When the reaction cyclo[CH2CH2CH2CH2CH2]* → cyclo[CH2CH2CH2CH2CH]* + H* on Ir(100) is calculated with harmonic transition-state theory on RPBE//rev-vdW-DF2, the log10 of the backward rate constant in s⁻¹ (300 °C, per site at unit coverages) is 7.3 and the log10 of the reaction probability per collision from the gas (300 °C) is -9.8.